Simulation summary

Crystal & Symmetry & System & Functional & Remark & Result & experiment \\
\hline
Hg$_2$ClI & I4mm, tetragonal & +3% uniaxial strain along [110] & rev-vdW-DF2 & - & lowest q = 0 optical phonon frequency ν$_{opt}$ (minus sign if imaginary) 29.76 1/cm & - \\
orthorhombic strontium hydride & - & - & DFT-PBEsol & - & heat of formation -0.59 eV/atom & formation enthalpy = -177 kJ/mol (α, PbCl2 type, 298 K) \\
Pd$_2$LaGe$_2$ & I4/mmm, tetragonal & - & DFT-PBE & - & DOS within ~0.2 eV of E$_F$ 0.568 states/eV per atom & - \\
SnPbCsI$_5$ & Fmmm, orthorhombic & - & DFT-PBE & - & heat of formation -0.95 eV/atom & - \\
Ga$_2$NbTi & Pmmm, orthorhombic & -0.75% biaxial strain in the (001) plane & DFT-PBEsol & doubtful & average of the two in-plane principal stresses (tension taken as positive) -2.150 GPa & - \\
GeSiO$_4$ & Cmmm, orthorhombic & +1% uniaxial strain along [001] & DFT-PBEsol & - & elastic strain energy 1.286 meV per atom; σ (uniaxial, tension positive) 4.860 GPa & - \\
Ge$_7$Si$_3$ & R3m, rhombohedral & -0.5% biaxial strain in the (11-20) plane & Tersoff (force field) & - & elastic strain energy 0.636 meV per atom; average of the two in-plane principal stresses (tension taken as positive) -0.944 GPa & - \\
Co$_2$FeCs$_3$F$_9$ & P6$_3$/mmc, hexagonal & - & DFT-r2SCAN & - & magnetization M 0.67 μ_B/atom & - \\
SnAgNa$_2$ & P6$_3$/mmc, hexagonal & +2.25% uniaxial strain along [0001] & DFT-PBEsol & - & DOS within ~0.2 eV of E$_F$ 0.546 states/eV per atom & - \\
ScGaAlN3 & I4mm & -3% uniaxial strain along [110] & DFT-PBE & - & unit-cell edge length a 3.044 Å; length of lattice vector c 12.88 Å; ρ$_{calc}$ 5.116 g/cm³; average distance from each atom to its closest neighbor 2.047 Å; minimum distance from Sc to its nearest neighbors 2.114 Å; maximum first-shell bond length around scandium 2.242 Å & - \\
disilver trioxide (Ag$_2$O$_3$) & Pn-3m, cubic & - & DFT (LDA) & - & unit-cell edge length a 4.937 Å; ρ$_{calc}$ 7.277 g/cm³; average distance from each atom to its closest neighbor 2.138 Å & Ag2O3 (Fdd2): density = 7.084 g/cm³ \\
NbVCN & P4/mmm, tetragonal & -2.4% biaxial strain in the (001) plane & DFT-PBEsol & - & volume per atom 9.4 Å³/atom & - \\